Calculated properties

PBEsol gives orthorhombic Fe1 Mn1 Ni1 O4 in Imma (at a pressure of 5 GPa) (remark: doubtful: the average over energy may be far from the value at the Fermi level itself, and can even change the other way) a spin polarisation of the electronic states near the Fermi level of 62.52 %.
PBEsol predicts that tetragonal Ba1 Ca1 O4 V1 in I4mm (biaxial ε∥ = -3%, (100) plane) has a spin polarisation of the electronic states near the Fermi level of 82.50 %, a largest local magnetic moment (spin contribution) of 0.687 μB and a mean in-plane normal stress in the tension-positive convention of -7.979 GPa.
PBE gives cubic Mo1 O6 Pb2 Ti1 in Fm-3m (remark: doubtful) a spin polarisation of the electronic states near the Fermi level of 18.75 % and a largest local magnetic moment (spin contribution) of 0.478 μB.
revPBE predicts that tetragonal Ca1 O6 Ru2 Sr1 in P4/mmm (at a pressure of 4 GPa) has a spin polarisation of the electronic states near the Fermi level of 4.34 %.
MS2 predicts that cubic Co1 Mo1 Si1 in F-43m (in the unit cell of HfCoSi) (remark: doubtful) has a spin polarisation of the electronic states near the Fermi level of 88.20 %.
PBE predicts that orthorhombic Co9 Nb1 Ta1 Ti1 in Amm2 (uniaxially strained by -2% along [100]) (remark: doubtful) has a spin polarisation of the electronic states near the Fermi level of -46.94 %.
PBE gives hexagonal Co9 Ir1 Rh2 in P-62m (biaxial ε∥ = +1.5%, (0001) plane) a spin polarisation of the electronic states near the Fermi level of -35.65 %, a largest local magnetic moment (spin contribution) of 1.785 μB, an elastic strain energy of 7.136 meV per atom and a mean in-plane normal stress in the tension-positive convention of 6.459 GPa.
PBEsol predicts that hexagonal N3 V1 W2 in P-6 (in the unit cell of Ta2VN3) (remark: doubtful) has a spin polarisation of the electronic states near the Fermi level of 26.00 % and a largest local magnetic moment (spin contribution) of 0.502 μB.
PBEsol gives tetragonal Nb1 O6 Ru1 Sr2 in P4/mmm (remark: doubtful) a spin polarisation of the electronic states near the Fermi level of -33.90 %.
LDA gives trigonal S6 Sn2 V1 in P-3m1 a spin polarisation of the electronic states near the Fermi level of 83.64 % and a largest local magnetic moment (spin contribution) of 1.012 μB.
LDA gives awaruite (Ni3Fe) (uniaxially strained by +1% along [001]) a spin polarisation of the electronic states near the Fermi level of -61.99 %, a largest local magnetic moment (spin contribution) of 2.709 μB, an elastic strain energy of 0.647 meV per atom and a longitudinal stress in uniaxial tension (+) or compression (−) of 2.086 GPa. Experimentally, unstrained Fe0.25Ni0.75 (Pm-3m) has an ordered moment of 3.1 μB (single crystal, for Fe, 300 K, atomically ordered, neutron scattering).
PBEsol gives PtNiCu2 in Pmm2 (remark: doubtful) a spin polarisation of the electronic states near the Fermi level of -32.25 %.
PBEsol predicts that monoclinic B3 Co4 in C2/c (at a pressure of 10 GPa) has a spin polarisation of the electronic states near the Fermi level of -14.67 % and a largest local magnetic moment (spin contribution) of 0.183 μB.
PW91 predicts that cubic Ge1 Ni2 Ru1 in Fm-3m (remark: doubtful) has a spin polarisation of the electronic states near the Fermi level of -12.48 % and a largest local magnetic moment (spin contribution) of 0.227 μB.
LDA (VWN) predicts that a 2D form of Mo1 S6 Ta1 Zr1 (in the unit cell of MoZrTaSe6) (remark: doubtful) has a spin polarisation of the electronic states near the Fermi level of 8.98 %.
PBEsol gives LiMg6MnO8 in P4/mmm (+2% biaxial strain in the (100) plane, other dimensions held) (remark: doubtful: the average over energy may be far from the value at the Fermi level itself, and can even change the other way) a spin polarisation of the electronic states near the Fermi level of 62.83 %.
PBEsol gives monoclinic Bi2 Fe1 O6 Ru1 in C2/m a spin polarisation of the electronic states near the Fermi level of -33.32 % and a largest local magnetic moment (spin contribution) of 3.046 μB.
PBEsol predicts that W4VN5 in I4/m (at 4.5 GPa) has a spin polarisation of the electronic states near the Fermi level of 54.23 %.
PBEsol predicts that CoRu in R-3m (remark: not the ground state; doubtful) has a spin polarisation of the electronic states near the Fermi level of 2.74 % and a largest local magnetic moment (spin contribution) of 0.617 μB.
revTPSS predicts that CoAl in Pm-3m (on the lattice of IrAl) (remark: doubtful) has a spin polarisation of the electronic states near the Fermi level of 52.75 %.
PBEsol gives orthorhombic Co1 Fe3 Ni1 in Fmm2 a spin polarisation of the electronic states near the Fermi level of -40.63 % and a largest local magnetic moment (spin contribution) of 2.547 μB.
LDA predicts that cubic ferrous oxide (FeO) in F-43m (in the unit cell of FeN) (remark: doubtful) has a spin polarisation of the electronic states near the Fermi level of 20.71 %.
PBE predicts that orthorhombic Ag3 Co2 Cu1 Sn2 in Amm2 has a spin polarisation of the electronic states near the Fermi level of -47.22 % and a largest local magnetic moment (spin contribution) of 1.270 μB.
r2SCAN predicts that VSe2 in P-3m1 (remark: not the ground state) has a spin polarisation of the electronic states near the Fermi level of 40.12 % and a largest local magnetic moment (spin contribution) of 1.143 μB.
PBEsol predicts that Cu2ZnSnO4 in P-3m1 (-0.8% biaxial strain in the (0001) plane) has a spin polarisation of the electronic states near the Fermi level of -42.82 %, a largest local magnetic moment (spin contribution) of 0.172 μB, an elastic strain energy of 0.856 meV per atom and a mean in-plane normal stress in the tension-positive convention of -1.117 GPa.
PBE predicts that tetragonal Ce1 Lu1 Sn6 in P4/mmm has a spin polarisation of the electronic states near the Fermi level of 38.06 %.
PBEsol gives rhombohedral Cr1 Hf2 N5 Nb2 in R3m (biaxial ε∥ = -1.5%, (0001) plane) (remark: doubtful) a spin polarisation of the electronic states near the Fermi level of -8.61 %.
PBEsol gives cubic Co1 Cs2 F6 Na1 in Fm-3m (uniaxially strained by -0.5% along [111]) a spin polarisation of the electronic states near the Fermi level of -100 %, a largest local magnetic moment (spin contribution) of 3.085 μB, an elastic strain energy of 0.053 meV per atom and a longitudinal stress in uniaxial tension (+) or compression (−) of -0.292 GPa.
LDA+U predicts that H2CoO2 in P-3m1 (-1% biaxial strain in the (0001) plane) has a spin polarisation of the electronic states near the Fermi level of -100 % and a largest local magnetic moment (spin contribution) of 2.653 μB.
r2SCAN predicts that Sr2TiRuO6 in P4/mmm (at 2 GPa) (remark: doubtful) has a spin polarisation of the electronic states near the Fermi level of -88.69 % and a largest local magnetic moment (spin contribution) of 1.102 μB.
PBE predicts that tetragonal Ba1 O6 Ru1 Sr1 Ti1 in P4mm (biaxial ε∥ = -2.25%, (110) plane) (remark: doubtful) has a spin polarisation of the electronic states near the Fermi level of 9.82 % and a largest local magnetic moment (spin contribution) of 0.274 μB.
LDA predicts that BiMnO3 in P4mm has a spin polarisation of the electronic states near the Fermi level of 67.71 % and a largest local magnetic moment (spin contribution) of 3.784 μB. Experimentally, BiMnO3 (monoclinic perovskite, C2) has an ordered moment of 3.2 μB (for Mn, 20 K, neutron powder diffraction).